Calculated properties

With r2SCAN+rVV10, we obtain for radium lead fluoride (RaPbF₄) (P4/nmm) a calculated offset of the lowest direct gap above the band gap Eg in a free-standing single layer of 0.50 eV, an ionisation energy of a free-standing layer of 5.91 eV, a vacuum potential step across an isolated monolayer of 0.00 eV, a calculated band gap shift of the free-standing single layer relative to the bulk of 0.60 eV and an isolated-layer net areal moment density m/A of 0 μB per nm². Calculations on EuZr4S5 (P-6m2) with DFT (PBEsol) yield a f-electron excitation energy to the unoccupied bands in the Hubbard-I approximation of 1.0 eV. Calculations on barium gold oxide (BaAu₂O₄) (I4₁/a) with evGW0 yield a calculated bandgap of 3.18 eV. With r2SCAN meta-GGA, we obtain for uranium titanium nitride (UTi₂N₂) (P-3m1) an average volume per atom of 13.2 Å³/atom. With r2SCAN+U+rVV10, we obtain for manganese iodide (MnI₂) (Pna2₁) a heat of formation of -0.79 eV per atom. When MnI2 (P-3m1) is measured, the formation enthalpy is -242.7 kJ/mol, or -0.8385 eV/atom (298 K). Calculations on FeO₄Sb (Cmmm) with r2SCAN+U yield an incompressibility of 203 GPa. Calculations on Co3F8 (Cmmm) with r2SCAN meta-GGA yield a heat of formation of -2.17 eV per atom. With r2SCAN meta-GGA, we obtain for Mg4TlSbAs2 (P4/mmm) a heat of formation of -0.49 eV per atom.